DFT results

near-interface In vacancy at Al<sub>2</sub>O<sub>3</sub> on cation-terminated In<sub>0.5</sub>Ga<sub>0.5</sub>As(001), 6.4 Å into the In0.5Ga0.5As from interface 2, the lower cation-terminated (001) face of In0.5Ga0.5As against Al2O3, at a site bonded to 4 As | TASK (remark: one site in one model; shallow levels aren't counted; the defect moves or rebonds away from this site) | stable charge with the Fermi level at the VBM of In0.5Ga0.5As: 1 e | stable charge with the Fermi level at the CBM of In0.5Ga0.5As: -3 e